Simulation summary

formula & space group & case & theory & mean outward shift of the defect site's first shell of neighbours [Å] & largest shift of a host atom [Å] \\
\hline
lanthanum oxyiodide & No. 129 & neutral La vacancy defect (Vac_La), periodic cell with 24 atoms & PBE+D3(BJ) & 0.281 & 0.284 \\
W-Al-Bi compound WAlBi & No. 107 & neutral Al vacancy defect (Vac_Al), periodic cell with 27 atoms & PBE & -0.012 & 0.392 \\